Relaxed structures from a DFT study of Cu on Ge's site at the 90° Shockley partial in Ge (Fd-3m)

They can include metastable forms and reference structures, such as a clean host or a free molecule. Learned potentials proposed many of the starting structures, and made any amorphous part.

The defect in the dipole's cell (CuGe575, charge -1), relaxed in r2SCAN:
576
Lattice="19.6666 -19.7399 -0.006 21.9507 19.7399 -0.0039 0 0 16.0607" pbc="T T T"
Ge 17.176 -13.561 0.046
Ge 24.1 -13.561 0.041
Ge 19.489 -12.739 0.037
Ge 26.368 -12.694 0.031
Ge 12.453 -10.279 0.035
Ge 19.462 -10.277 -0.005
Ge 14.793 -9.446 -0.001
Ge 32.066 6.048 0.046
Ge 34.398 6.956 0.048
Ge 27.413 9.462 -0.003
Ge 29.752 10.298 0.032
Ge 15.82 12.707 0.018
Ge 22.705 12.746 0.036
Ge 18.089 13.57 0.034
Ge 25.017 13.571 0.047
Ge 21.928 -16.856 0.098
Ge 17.268 -16.024 0.085
Ge 7.797 -6.939 0.056
Ge 10.131 -6.035 0.051
Ge 10.119 -3.513 0.072
Ge 33.141 -3.03 0.105
Ge 5.268 -2.866 0.113
Ge 36.907 2.878 0.092
Ge 9.039 3.027 0.118
Ge 32.043 3.525 0.062
Ge 4.532 3.727 0.101
Ge 17.98 16.025 0.085
Ge 24.91 16.032 0.09
Ge 20.251 16.865 0.091
Ge 39.56 -0.417 0.16
Ge 2.569 0.423 0.197
Ge 37.174 0.407 0.203
Ge 4.927 -0.407 0.267
Ge 32.634 -0.654 0.513
Ge 9.486 0.649 0.552
Ge 30.259 -0.651 1.427
Ge 11.866 0.665 1.493
Ge 16.461 -0.415 1.765
Ge 23.396 -0.403 1.845
Ge 18.825 0.412 1.827
Ge 25.742 0.426 1.792
Ge 29.776 -10.231 1.941
Ge 32.091 -7.114 1.945
Ge 25.231 -6.991 1.944
Ge 20.668 -6.161 1.945
Ge 27.529 -6.185 1.921
Ge 20.785 -3.699 1.905
Ge 27.59 -3.747 1.878
Ge 13.735 -3.626 1.899
Ge 29.901 -3.041 1.852
Ge 16.141 -2.863 1.893
Ge 23.117 -2.858 1.894
Ge 19.109 2.865 1.889
Ge 26.077 2.876 1.903
Ge 12.308 3.046 1.865
Ge 14.623 3.75 1.879
Ge 21.443 3.706 1.9
Ge 28.472 3.659 1.899
Ge 14.679 6.189 1.92
Ge 21.547 6.169 1.942
Ge 16.979 6.996 1.94
Ge 10.12 7.096 1.94
Ge 15.989 -12.744 2.049
Ge 22.95 -12.733 2.042
Ge 15.97 -10.27 2.011
Ge 22.916 -10.277 1.996
Ge 18.3 -9.453 1.997
Ge 11.287 -9.416 2.043
Ge 25.207 -9.435 1.984
Ge 18.338 -6.988 1.955
Ge 11.304 -6.906 2.046
Ge 34.354 -6.247 2.035
Ge 13.665 -6.111 1.96
Ge 28.538 6.138 1.968
Ge 30.899 6.929 2.039
Ge 23.877 6.996 1.952
Ge 16.995 9.443 1.978
Ge 30.917 9.438 2.042
Ge 23.906 9.463 1.996
Ge 12.437 10.218 1.953
Ge 19.287 10.284 1.993
Ge 26.235 10.286 2.009
Ge 19.243 12.741 2.035
Ge 26.207 12.758 2.048
Ge 21.536 13.572 2.047
Ge 18.464 -16.848 2.099
Ge 20.758 -16.02 2.095
Ge 13.663 -13.585 2.063
Ge 20.656 -13.563 2.051
Ge 6.583 -6.14 2.068
Ge 34.292 -3.814 2.089
Ge 6.501 -3.666 2.108
Ge 36.51 -2.885 2.104
Ge 8.823 -2.765 2.12
Ge 33.364 2.781 2.094
Ge 5.683 2.896 2.119
Ge 35.685 3.679 2.092
Ge 7.906 3.822 2.113
Ge 7.848 6.253 2.05
Ge 21.423 16.03 2.092
Ge 23.714 16.859 2.103
Ge 1.438 -0.418 2.187
Ge 40.694 0.424 2.165
Ge 36.121 -0.434 2.269
Ge 6.041 0.444 2.298
Ge 33.738 0.331 2.427
Ge 8.424 -0.324 2.487
Ge 29.27 0.313 3.55
Ge 12.939 -0.311 3.578
Ge 26.877 -0.414 3.762
Ge 15.343 0.422 3.752
Ge 28.629 -9.445 3.949
Ge 28.63 -7.026 3.931
Ge 30.945 -6.322 3.929
Ge 24.12 -6.146 3.946
Ge 30.943 -3.918 3.89
Ge 17.289 -3.697 3.91
Ge 24.227 -3.687 3.907
Ge 19.65 -2.874 3.909
Ge 26.545 -2.864 3.88
Ge 12.565 -2.759 3.9
Ge 19.932 -0.419 3.851
Ge 22.28 0.428 3.855
Ge 29.639 2.768 3.888
Ge 15.677 2.868 3.878
Ge 22.569 2.883 3.91
Ge 17.997 3.693 3.902
Ge 24.927 3.712 3.912
Ge 11.257 3.929 3.898
Ge 18.094 6.153 3.943
Ge 11.262 6.329 3.935
Ge 13.58 7.025 3.937
Ge 26.369 -12.691 4.046
Ge 12.454 -10.278 4.049
Ge 19.463 -10.273 4.01
Ge 26.339 -10.256 3.996
Ge 14.794 -9.446 4.014
Ge 21.774 -9.445 3.998
Ge 14.827 -6.961 3.972
Ge 21.809 -6.985 3.958
Ge 17.182 -6.164 3.957
Ge 25.029 6.178 3.96
Ge 20.406 6.991 3.956
Ge 27.379 6.991 3.974
Ge 13.581 9.441 3.959
Ge 20.431 9.453 3.996
Ge 27.409 9.471 4.017
Ge 15.868 10.26 3.994
Ge 22.743 10.282 4.009
Ge 29.75 10.3 4.047
Ge 15.834 12.694 4.039
Ge 21.927 -16.855 4.111
Ge 17.279 -16.018 4.102
Ge 17.181 -13.556 4.061
Ge 24.101 -13.559 4.055
Ge 19.493 -12.735 4.052
Ge 7.797 -6.937 4.071
Ge 10.131 -6.034 4.066
Ge 10.12 -3.512 4.088
Ge 33.165 -3.02 4.109
Ge 5.266 -2.866 4.127
Ge 36.923 2.881 4.11
Ge 9.037 3.026 4.133
Ge 32.079 3.528 4.07
Ge 4.532 3.728 4.115
Ge 32.072 6.052 4.056
Ge 34.404 6.957 4.062
Ge 22.704 12.746 4.05
Ge 18.099 13.567 4.052
Ge 25.015 13.571 4.061
Ge 17.998 16.022 4.103
Ge 24.908 16.033 4.104
Ge 20.265 16.866 4.111
Ge 39.607 -0.413 4.194
Ge 2.561 0.422 4.204
Ge 37.252 0.419 4.245
Ge 4.922 -0.407 4.277
Ge 32.711 -0.64 4.52
Ge 9.484 0.649 4.567
Ge 30.343 -0.655 5.481
Ge 11.863 0.664 5.508
Ge 16.464 -0.415 5.79
Ge 25.773 0.426 5.799
Ge 32.083 -7.088 5.949
Ge 27.534 -6.182 5.937
Ge 20.787 -3.698 5.921
Ge 27.596 -3.742 5.897
Ge 13.736 -3.626 5.917
Ge 29.909 -3.036 5.883
Ge 16.143 -2.863 5.913
Ge 23.121 -2.857 5.913
Ge 23.415 -0.404 5.852
Ge 18.83 0.412 5.86
Ge 19.108 2.866 5.911
Ge 26.082 2.876 5.911
Ge 12.307 3.045 5.88
Ge 28.483 3.647 5.907
Ge 14.623 3.746 5.896
Ge 21.441 3.705 5.926
Ge 14.681 6.184 5.939
Ge 15.972 -10.268 6.026
Ge 22.919 -10.274 6.011
Ge 29.775 -10.227 5.954
Ge 18.302 -9.451 6.012
Ge 25.21 -9.432 5.999
Ge 18.34 -6.986 5.97
Ge 25.234 -6.986 5.959
Ge 34.357 -6.251 6.045
Ge 20.671 -6.16 5.961
Ge 13.666 -6.11 5.976
Ge 28.543 6.133 5.97
Ge 21.545 6.169 5.963
Ge 16.981 6.992 5.957
Ge 23.875 6.997 5.975
Ge 10.119 7.099 5.954
Ge 16.999 9.437 5.996
Ge 23.905 9.464 6.015
Ge 12.432 10.236 5.958
Ge 19.289 10.282 6.01
Ge 26.231 10.292 6.027
Ge 18.473 -16.845 6.117
Ge 20.765 -16.017 6.112
Ge 13.668 -13.581 6.078
Ge 20.66 -13.56 6.066
Ge 15.993 -12.741 6.064
Ge 22.954 -12.73 6.057
Ge 11.288 -9.415 6.058
Ge 11.305 -6.905 6.061
Ge 6.581 -6.138 6.083
Ge 34.298 -3.82 6.099
Ge 6.5 -3.664 6.122
Ge 36.516 -2.886 6.113
Ge 8.821 -2.764 6.134
Ge 33.378 2.782 6.114
Ge 5.68 2.897 6.134
Ge 35.696 3.683 6.107
Ge 7.905 3.823 6.128
Ge 7.848 6.255 6.065
Ge 30.903 6.929 6.052
Ge 30.918 9.439 6.054
Ge 19.248 12.739 6.054
Ge 26.205 12.764 6.066
Ge 21.54 13.571 6.065
Ge 21.43 16.028 6.112
Ge 23.72 16.86 6.123
Ge 1.458 -0.416 6.212
Ge 40.726 0.43 6.195
Ge 36.154 -0.431 6.28
Ge 6.035 0.444 6.312
Ge 33.778 0.336 6.449
Ge 8.42 -0.323 6.502
Ge 12.932 -0.312 7.592
Ge 29.3 0.338 7.566
Ge 26.911 -0.412 7.775
Ge 15.333 0.422 7.767
Ge 28.634 -7.022 7.949
Ge 30.948 -6.315 7.946
Ge 30.956 -3.91 7.922
Ge 17.298 -3.695 7.927
Ge 24.238 -3.682 7.924
Ge 19.664 -2.871 7.93
Ge 26.558 -2.86 7.903
Ge 12.562 -2.76 7.915
Ge 19.969 -0.419 7.876
Ge 22.34 0.422 7.89
Ge 29.653 2.788 7.906
Ge 15.674 2.866 7.896
Ge 22.584 2.88 7.929
Ge 17.993 3.695 7.92
Ge 24.945 3.699 7.936
Ge 11.256 3.93 7.913
Ge 11.26 6.331 7.949
Ge 13.576 7.031 7.947
Ge 19.466 -10.271 8.025
Ge 26.341 -10.254 8.012
Ge 14.797 -9.442 8.029
Ge 21.778 -9.443 8.014
Ge 28.631 -9.442 7.964
Ge 14.831 -6.958 7.988
Ge 21.814 -6.981 7.974
Ge 17.187 -6.161 7.974
Ge 24.125 -6.142 7.964
Ge 18.093 6.154 7.962
Ge 25.036 6.17 7.977
Ge 20.404 6.994 7.974
Ge 27.386 6.983 7.984
Ge 13.576 9.45 7.967
Ge 20.432 9.455 8.014
Ge 27.411 9.467 8.027
Ge 15.867 10.259 8.007
Ge 22.742 10.285 8.027
Ge 21.928 -16.853 8.13
Ge 17.285 -16.016 8.117
Ge 17.184 -13.554 8.077
Ge 24.102 -13.557 8.071
Ge 19.496 -12.733 8.068
Ge 26.37 -12.688 8.061
Ge 12.457 -10.273 8.064
Ge 7.796 -6.936 8.084
Ge 10.13 -6.034 8.08
Ge 10.118 -3.512 8.103
Ge 33.183 -3.022 8.117
Ge 5.268 -2.865 8.145
Ge 36.93 2.882 8.127
Ge 9.036 3.028 8.147
Ge 32.092 3.538 8.086
Ge 4.533 3.729 8.132
Ge 32.077 6.06 8.071
Ge 34.409 6.962 8.076
Ge 29.751 10.301 8.06
Ge 15.831 12.691 8.053
Ge 22.705 12.748 8.069
Ge 18.097 13.566 8.066
Ge 25.016 13.574 8.08
Ge 17.993 16.019 8.119
Ge 24.91 16.034 8.124
Ge 20.262 16.865 8.127
Ge 39.616 -0.413 8.211
Ge 2.568 0.424 8.23
Ge 4.927 -0.406 8.299
Ge 37.264 0.42 8.265
Ge 32.735 -0.639 8.514
Ge 9.481 0.65 8.581
Ge 30.384 -0.633 9.487
Ge 11.86 0.665 9.522
Ge 16.46 -0.415 9.797
Ge 20.806 -3.694 9.941
Ge 27.614 -3.734 9.919
Ge 13.735 -3.625 9.93
Ge 29.928 -3.019 9.918
Ge 16.142 -2.863 9.926
Ge 23.15 -2.855 9.942
Ge 23.495 -0.407 9.898
Ge 18.825 0.413 9.863
Ge 25.904 0.41 9.873
Ge 19.109 2.866 9.923
Ge 26.111 2.873 9.939
Ge 12.305 3.046 9.895
Ge 21.444 3.707 9.937
Ge 28.5 3.657 9.933
Ge 14.62 3.751 9.909
Ge 15.976 -10.264 10.041
Ge 22.92 -10.273 10.027
Ge 29.773 -10.226 9.97
Ge 18.306 -9.448 10.028
Ge 25.211 -9.429 10.015
Ge 32.078 -7.091 9.969
Ge 18.347 -6.982 9.986
Ge 25.24 -6.982 9.976
Ge 20.68 -6.157 9.979
Ge 27.54 -6.175 9.954
Ge 13.667 -6.109 9.99
Ge 28.55 6.142 9.987
Ge 14.677 6.19 9.95
Ge 21.547 6.17 9.976
Ge 16.978 6.996 9.973
Ge 23.878 6.997 9.987
Ge 10.118 7.1 9.969
Ge 16.995 9.442 10.014
Ge 23.907 9.463 10.028
Ge 12.43 10.235 9.972
Ge 19.287 10.284 10.025
Ge 26.235 10.286 10.041
Ge 18.468 -16.846 10.137
Ge 20.761 -16.018 10.13
Ge 13.672 -13.576 10.093
Ge 20.659 -13.56 10.083
Ge 15.997 -12.738 10.078
Ge 22.953 -12.729 10.073
Ge 11.291 -9.411 10.072
Ge 11.305 -6.903 10.075
Ge 34.353 -6.259 10.059
Ge 6.583 -6.14 10.099
Ge 34.286 -3.832 10.116
Ge 6.501 -3.666 10.139
Ge 36.506 -2.894 10.13
Ge 33.387 2.787 10.127
Ge 35.7 3.688 10.119
Ge 7.906 3.824 10.143
Ge 7.847 6.256 10.081
Ge 30.908 6.941 10.065
Ge 30.92 9.446 10.067
Ge 19.244 12.74 10.07
Ge 26.208 12.759 10.08
Ge 21.537 13.572 10.082
Ge 21.426 16.03 10.129
Ge 23.717 16.861 10.139
Ge 8.822 -2.765 10.151
Ge 1.452 -0.416 10.233
Ge 40.715 0.428 10.222
Ge 5.682 2.897 10.151
Ge 36.157 -0.44 10.29
Ge 6.04 0.445 10.33
Ge 8.422 -0.324 10.518
Ge 33.784 0.338 10.461
Ge 12.933 -0.31 11.605
Ge 29.637 0.367 11.678
Ge 15.335 0.424 11.778
Ge 17.296 -3.695 11.939
Ge 19.659 -2.871 11.938
Ge 12.562 -2.759 11.929
Ge 19.953 -0.418 11.873
Ge 27.107 -0.442 11.861
Ge 22.314 0.425 11.878
Ge 29.714 2.832 11.924
Ge 15.674 2.869 11.908
Ge 22.585 2.882 11.938
Ge 17.994 3.695 11.932
Ge 24.948 3.704 11.947
Ge 11.256 3.931 11.928
Ge 19.466 -10.272 12.041
Ge 26.338 -10.256 12.028
Ge 14.801 -9.437 12.044
Ge 21.779 -9.443 12.03
Ge 28.625 -9.442 11.98
Ge 14.832 -6.955 12.002
Ge 21.822 -6.98 11.991
Ge 28.628 -7.025 11.971
Ge 30.934 -6.309 11.96
Ge 17.188 -6.16 11.987
Ge 24.137 -6.141 11.985
Ge 30.907 -3.908 11.992
Ge 24.272 -3.681 11.951
Ge 26.613 -2.871 11.953
Ge 18.093 6.154 11.975
Ge 25.037 6.173 11.989
Ge 11.26 6.332 11.964
Ge 13.576 7.031 11.962
Ge 20.404 6.994 11.987
Ge 27.389 6.98 12.004
Ge 13.575 9.449 11.981
Ge 20.431 9.455 12.028
Ge 27.414 9.464 12.044
Ge 15.863 10.264 12.026
Ge 22.743 10.284 12.04
Ge 21.928 -16.855 12.146
Ge 17.272 -16.021 12.136
Ge 17.179 -13.557 12.094
Ge 24.101 -13.559 12.087
Ge 19.493 -12.735 12.084
Ge 26.368 -12.69 12.077
Ge 12.462 -10.263 12.079
Ge 7.798 -6.938 12.101
Ge 10.131 -6.034 12.096
Ge 10.119 -3.512 12.118
Ge 33.134 -3.018 12.106
Ge 36.913 2.878 12.148
Ge 32.118 3.588 12.094
Ge 4.532 3.729 12.147
Ge 32.092 6.092 12.083
Ge 34.419 6.978 12.091
Ge 29.753 10.299 12.078
Ge 15.823 12.698 12.075
Ge 22.705 12.747 12.082
Ge 18.091 13.566 12.083
Ge 25.017 13.571 12.093
Ge 17.986 16.019 12.135
Ge 24.91 16.032 12.138
Ge 20.256 16.865 12.144
Ge 5.267 -2.866 12.16
Ge 39.592 -0.415 12.236
Ge 2.57 0.424 12.246
Ge 9.037 3.027 12.163
Ge 4.928 -0.407 12.314
Ge 37.223 0.413 12.294
Ge 32.522 -0.645 12.387
Ge 9.483 0.65 12.597
Ge 11.863 0.665 13.537
Cu 30.464 -0.587 13.653
Ge 16.46 -0.414 13.81
Ge 25.829 0.404 13.823
Ge 20.795 -3.698 13.948
Ge 13.736 -3.625 13.945
Ge 16.142 -2.862 13.939
Ge 23.132 -2.858 13.941
Ge 23.448 -0.407 13.867
Ge 18.825 0.413 13.873
Ge 19.109 2.866 13.935
Ge 26.112 2.862 13.937
Ge 12.307 3.047 13.91
Ge 21.444 3.706 13.947
Ge 14.621 3.751 13.924
Ge 22.92 -10.274 14.043
Ge 29.772 -10.228 13.984
Ge 18.301 -9.454 14.043
Ge 25.211 -9.43 14.032
Ge 32.07 -7.097 13.976
Ge 18.342 -6.987 14
Ge 25.248 -6.983 13.997
Ge 20.673 -6.16 13.991
Ge 27.546 -6.165 13.981
Ge 13.666 -6.109 14.005
Ge 27.702 -3.73 13.963
Ge 29.979 -2.872 13.99
Ge 28.515 3.64 13.958
Ge 28.551 6.124 14.004
Ge 14.678 6.19 13.965
Ge 21.548 6.169 13.989
Ge 16.979 6.995 13.987
Ge 23.878 6.997 14
Ge 10.118 7.099 13.984
Ge 16.995 9.441 14.028
Ge 23.907 9.463 14.042
Ge 12.429 10.231 13.986
Ge 19.286 10.285 14.04
Ge 18.468 -16.847 14.15
Ge 20.761 -16.018 14.144
Ge 13.658 -13.588 14.11
Ge 20.658 -13.561 14.098
Ge 15.986 -12.747 14.095
Ge 22.952 -12.731 14.088
Ge 15.97 -10.271 14.057
Ge 11.289 -9.413 14.089
Ge 11.305 -6.904 14.092
Ge 34.333 -6.233 14.072
Ge 6.583 -6.14 14.114
Ge 34.26 -3.796 14.123
Ge 36.489 -2.891 14.139
Ge 33.335 2.783 14.148
Ge 35.667 3.671 14.139
Ge 7.847 6.254 14.096
Ge 30.906 6.933 14.086
Ge 30.92 9.44 14.087
Ge 26.235 10.286 14.056
Ge 19.243 12.741 14.084
Ge 26.208 12.759 14.095
Ge 21.537 13.57 14.095
Ge 21.425 16.028 14.141
Ge 6.502 -3.666 14.153
Ge 8.823 -2.765 14.165
Ge 1.45 -0.418 14.245
Ge 40.714 0.428 14.231
Ge 5.682 2.896 14.166
Ge 7.906 3.823 14.159
Ge 23.716 16.859 14.153
Ge 36.02 -0.455 14.276
Ge 6.041 0.445 14.345
Ge 33.551 0.304 14.424
Ge 8.424 -0.324 14.534
Ge 29.238 0.278 15.492
Ge 12.934 -0.311 15.62
Ge 15.336 0.424 15.793
Ge 30.938 -3.971 15.939
Ge 26.549 -2.861 15.919
Ge 12.562 -2.759 15.944
Ge 19.951 -0.419 15.884
Ge 26.877 -0.409 15.852
Ge 22.311 0.424 15.883
Ge 15.675 2.869 15.923
Ge 22.583 2.881 15.949
Ge 17.994 3.694 15.946
Ge 24.946 3.701 15.947
Ge 11.258 3.931 15.943
Ge 26.338 -10.261 16.043
Ge 28.627 -9.452 15.998
Ge 21.773 -9.448 16.044
Ge 14.828 -6.961 16.017
Ge 21.81 -6.987 16.004
Ge 28.634 -7.038 15.983
Ge 30.953 -6.357 15.995
Ge 17.184 -6.163 16.002
Ge 24.118 -6.147 15.993
Ge 17.293 -3.696 15.953
Ge 24.236 -3.69 15.955
Ge 19.657 -2.873 15.951
Ge 29.613 2.717 15.975
Ge 18.094 6.153 15.989
Ge 25.037 6.17 16.001
Ge 11.261 6.332 15.979
Ge 13.577 7.032 15.978
Ge 20.404 6.993 16
Ge 27.388 6.978 16.016
Ge 13.575 9.45 15.997
Ge 20.431 9.455 16.042
Ge 15.862 10.27 16.036
Ge 22.743 10.284 16.054
